| crystal | space group | system | method | result |
|---|---|---|---|---|
| monoclinic K2Se2O7 | #15 | - | HSE06 | volume 17.2 Å³/atom |
| trigonal Na2LaTi2RuO9 | #165 | - | r²SCAN+U | shear elastic modulus 94 GPa; Young's modulus (Y) 239 GPa |
| trigonal Tl6Ba6Hf4IrTa7O36 | #156 | - | r²SCAN | magnetic moment 0.00 μB/atom |
| Hf4N3 | R3m | (0001) surface | r²SCAN | surface energy σ 2.27 J/m2 |
| monoclinic ordered Hg0.5Zn0.5F2 | #13 | - | G0W0 from HSE06 | lowest direct HSE06+G0W0 bandgap 5.87 eV; minimum direct gap minus fundamental gap (G0W0 on HSE06) 0.31 eV |
| monoclinic BaNiInO4 | #10 | - | r²SCAN+U | density ρ 4.87 g/cc; ΔE vs. competing phases 262 meV per atom |
| hexagonal CuHfO3 | #194 | - | r²SCAN | enthalpy of formation -2.27 eV/atom |
| monoclinic MgSi3 | #11 | - | r²SCAN | volume 20.4 Å³/atom |